C incorporated interstitially at a (101) twin boundary (TB) in MnP-type NiSi, GB solute coverage = 0.99 atoms nm⁻² by DFT (r2SCAN) (remark: a lower structure may exist) → minimum C-Si distance 1.94 angstrom, minimum C-Ni distance 1.96 angstrom, Bader charge q_B of the C impurity -1.32 e, GB expansion along the plane normal, referenced to the clean GB 0.02 angstrom